Calculated properties

With r²SCAN+rVV10, we obtain for cubic Sn$_2$K$_2$O$_3$ a shear modulus of 20.6 GPa and an E of 50.2 GPa.
With r2SCAN meta-GGA, we obtain for cubic ScF$_3$ in Pm$\bar{3}$m, cubic a shear modulus of 44 GPa and an E of 115 GPa.